We ran optB86b-vdW on r²SCAN geometries on Si on the B site in TiB2 in P6/mmm, #191 (rich limits from the elemental reference phases or the onset of spontaneous vacancy formation, neglecting secondary compound phases) (remark: not checked against measurements; may not be converged with the cell's size) and found that its heat of solution of bulk silicon at the Ti-rich limit is 1.43 eV and its heat of solution of bulk silicon at the B-rich limit is 3.07 eV.
When antipolar orthorhombic (Pbca) HfO2 (clamped to the polar phase's (001) plane at 0% biaxial strain, in its own lowest orientation) is calculated with HSE06 on r²SCAN+rVV10 geometries (remark: not checked against measurements), the computed band gap E_g is 6.08 eV.
When HBr on the Al-terminated (110) surface of Al3Ti is calculated with detailed balance with unit sticking on optB88-vdW//rev-vdW-DF2 (remark: the same calculation in rev-vdW-DF2 missed its lab check on binding energies), the log10 k_des (s⁻¹) at 200 °C is 11.2, the log10 k_des (s⁻¹) at 300 °C is 11.7 and the log10 k_des (s⁻¹) at 400 °C is 12.0.
When an O atom (bonded to 1 In, 1 Ga and 1 Zn; 2.08 Å from the defect) at an O vacancy (charge +2; the missing O was bonded to 1 In, 1 Ga and 1 Zn; nearest metals Ga at 2.3 Å, Zn at 2.4 Å, In at 2.5 Å, Ga at 2.7 Å and Zn at 3.2 Å) in amorphous multicomponent oxide with In, Ga and Zn cations in a mole ratio of 1:3:6 is calculated with HSE06 on r²SCAN geometries (remark: such values missed their lab check; a learned potential made the glass), the ¹⁷O quadrupolar coupling constant C_Q is 5.37 MHz.
We ran HSE06-D3//r²SCAN+rVV10 on Si(OEt)4 adsorbed on α-cristobalite SiO2(101) with 4.9 Si-CH3 per nm² (undissociated, 0.61 molecules/nm²) (remark: not checked against measurements) and found that its adsorption energy, defined as E(adsorbate/surface) − E(surface) − E(free adsorbate) is -0.64 eV.
We ran transition-state theory on HSE06-D3(BJ)//r²SCAN+rVV10 on the etch step (*Si)SiHF2 → *SiH + SiF2(g) (SiF2 leaving) on H-terminated Si(111) with one H per top-layer Si atom (1.15 nm² slab cell) (remark: r2SCAN+rVV10 missed its lab check on barriers) and found that its log10 k for crossing the barrier at 25 °C (k in s⁻¹) is -25.2, its log10 k for crossing the barrier at 250 °C (k in s⁻¹) is -8.8 and its log10 k for crossing the barrier at 600 °C (k in s⁻¹) is -0.1.
When an O atom (neighbours Ga at 1.79 Å (which has 3 O), Zn at 1.92 Å (4 O), In at 2.15 Å (5 O); 2.66 Å from the defect) at an O vacancy (charge +1; the missing O was bonded to 1 In and 2 Ga; nearest metals Ga at 1.9 Å, In at 2.2 Å, Ga at 2.6 Å, Zn at 3.2 Å and Zn at 3.3 Å) in InGaZnO4 (amorphous, low density, 4.75 g/cm³) is calculated with HSE06 on r²SCAN geometries (remark: not checked against measurements; a learned potential made the glass; this form is never the stable one in HSE06), the Fermi contact coupling A_iso of ¹⁷O is -54.0 MHz, the smallest-magnitude principal component of the oxygen-17 hyperfine interaction is -42.3 MHz, the principal ¹⁷O HFCC (middle in magnitude) is -43.0 MHz and the ¹⁷O hyperfine principal value (largest in magnitude) is -76.6 MHz.
When the solution-phase equilibrium [WOF4(OH)]⁻ ⇄ [WO2F4]²⁻ + H⁺ (solvent: water) is calculated with ωB97M-V/SMD//B3LYP-D4 with no outer waters and a literature proton hydration energy (remark: this method missed its lab check; the method's mean absolute error on like measurements is 4.1 log units), the −log K_a at 25 °C is 1.2 and the standard Gibbs free energy of reaction at 25 °C is 7.1 kJ mol⁻¹.
When atomic H adsorbed on Mo/Si-terminated tetragonal MoSi2(110) is calculated with RPBE//rev-vdW-DF2 (remark: the same calculation in rev-vdW-DF2 missed its lab check), the formation energy with H2(g) as the reference state is -0.09 eV.
We ran r²SCAN+rVV10 on the reaction Si-CH3 + HBr → Si-Br + CH4 of one molecule with one Si-CH3 bond in hydrogenated amorphous silicon carbonitride (SiCN:H) with 39% H (modelled as Si36N22C28H54) (at one 1.87 Å bond picked for a low product, with the attacked Si bonded to 2 N and 2 C, and the leaving C to 3 H and 1 Si at angles of 110°, 111° and 113° to the bond, with the molecule beside it, before it reacts) (remark: the glass is a bond-switching model) and found that its Si–C distance for the scissile bond (attacked to departing atom) is 1.89 Å, its d(Si–Br) between the attacked atom and the Br from the molecule is 3.91 Å, its Br(molecule)–H(transferred) distance is 1.43 Å and its distance between the leaving C and the transferred H is 2.04 Å.
When Mg on Cu's site at the extrinsic stacking fault on (111) in Cu in Fm-3m is calculated with RPBE on r²SCAN geometries (remark: not checked against measurements), the segregation energy at the site closest to the fault plane (negative = bound) is -0.022 eV and the E_seg at the most stable site near the fault, negative for binding is -0.026 eV.
When the gas-phase dissociative electron attachment e⁻ + W(OH)2 → W(OH) + OH⁻ is calculated with PBE0-D3(BJ)//ωB97X-D3(BJ) (remark: not checked against measurements; a ground state's spin is unsure), the thermodynamic threshold energy at 0 K is 3.72 eV.
We ran RPBE//rev-vdW-DF2 on the reaction CH* → C* + H* on Ni/Si-terminated NiSi(010) (axes b < a < c) (remark: not checked against measurements) and found that its surface reaction energy ΔE, each adsorbate in its own cell is 0.55 eV.
When SiFI2* → SiFI* + I* on Co/Si-terminated CoSi(100) is calculated with RPBE//rev-vdW-DF2 (remark: not checked against measurements), the surface reaction energy ΔE, each adsorbate in its own cell is -0.01 eV.
When SiH2F(ads) → SiHF(ads) + H(ads) on the Ir(211) surface is calculated with harmonic transition-state theory on RPBE//rev-vdW-DF2 (remark: a pose with a barely broken bond is lower; the saddle is mainly another motion than the bond's breaking), the log10 of the rate constant of the forward reaction in s⁻¹ at 200 °C is 12.1, the log10 of the rate constant of the forward reaction in s⁻¹ at 300 °C is 12.2 and the log10 of the rate constant of the forward reaction in s⁻¹ at 400 °C is 12.4.
We ran PBE0-D3(BJ)//ωB97X-D3(BJ) on the gas-phase dissociative ionization e⁻ + SiH2(nPr) → SiH2⁺ + nPr + 2 e⁻ (remark: not checked against measurements) and found that its thermodynamic threshold energy at 0 K is 11.68 eV.